Calculated properties

Compound  Space group  System  Method  Solar absorptance αs of a 200 nm thick film (DMFT) [%]
VWO₄  P1̄  double counting: following, bands: r2scan, kelvin: 600, wavelength: 633  r2SCAN+DMFT at 600 K with no U on the anions  74